Computed values

According to DFT (PBEsol), BeAg₂SnTe₄ (I-42m) has a cell volume per atom of 29.4 Å³/atom.